Computed values

1. interstitial N at the coincidence interface of Si-terminated CoSi2(111) with N-terminated wurtzite AlN(000-1), one solute atom per 1.10 nm², matched at 9:13 surface cells, rotated by 13.9°, AlN strained by 0.7% and 0.7%: r2SCAN (remark: not checked against measurements; an idealized interface, with no sites tried inside the AlN; the conductor would break within itself first; includes a transfer of charge that parted faces wouldn't have) free-surface segregation energy from its most stable form, which pushes one Co off its site into an interstice, in bulk CoSi2 (negative if bound) (solute on the AlN fracture surface) -1.42 eV